Computed values

Sn₂LiI₅ (space group C2) / PBEsol (remark: without LO-TO splitting) / highest-frequency Γ mode without LO–TO splitting 223 cm⁻¹
GaMoTa (space group I4mm) / LDA / cell volume per atom 15.5 Å³/atom
AlGaZnS₂O₂ (space group C2) / r2SCAN+D3(BJ) / direction-averaged optical dielectric constant 4.267 / isotropically averaged refractive index n(λ → ∞) 2.066
Ca3La3AlGa2Si3 (space group C2) / rVV10 (remark: doubtful: it includes the strain energy of another functional's geometry) / E_form -0.55 eV per atom
MgCd3S4 (space group R3m), -4.5% biaxial strain in the (10-10) plane, other dimensions held / PBEsol / calculated direct band gap 1.443 eV
MgZnCdSe2Te (space group Cm) / r2SCAN+rVV10 / excess enthalpy over a mechanical mixture of P3m1 MgZn₂Se₂Te and P3m1 MgCd₂Se₂Te -0.051 meV per atom
YRh2NiB (space group P4/mmm), +2% uniaxial strain along [100], other dimensions held / PBEsol / average DOS within approximately ±0.2 eV of the Fermi level 0.065 states/eV per atom / strain-induced change in total energy 5.821 meV per atom / σ_uniaxial (tensile > 0) 6.652 GPa
ordered MgSe₀.₅Te₀.₅ (space group I4̄2d) / HLE17 / calculated direct band gap 3.254 eV
GaTi₂N (space group R3m) / PBEsol / cell volume per atom 12.7 Å³/atom
BiCaO₃ (space group R3) / SevenNet-0 (machine-learned potential) / lowest zone-center optical phonon frequency (negative if imaginary) 93.96 cm⁻¹
AgMo₃ (space group Pm3̄n) / PBEsol / compression modulus 247 GPa
ordered HgSe₀.₈Te₀.₂ (space group R3m) / SevenNet-0 (machine-learned potential) / VRH shear modulus G 8.41 GPa / Young's modulus (Voigt–Reuss–Hill average) 23.58 GPa / second-order elastic constant C11 52.74 GPa / second-order elastic constant C12 33.74 GPa / second-order elastic constant C13 31.77 GPa / second-order elastic constant C33 57.62 GPa
ordered Ga₀.₂₅Al₀.₇₅As₀.₇₅Sb₀.₂₅ (space group Cm) / LDA (remark: doubtful: it includes the strain energy of another functional's geometry) / E_form -0.35 eV per atom
RbCa2Cl5 (space group Immm) / DD-r2SCANH+SOC / calculated direct band gap 8.070 eV
NbHf₃N₄ (space group I4/mmm) / PBEsol / lowest zone-center optical phonon frequency (negative if imaginary) 129.7 cm⁻¹
CuScO2 (space group Pna21) / MACE-MPA-0 (machine-learned potential) (remark: without LO-TO splitting) / highest-frequency Γ mode without LO–TO splitting 598 cm⁻¹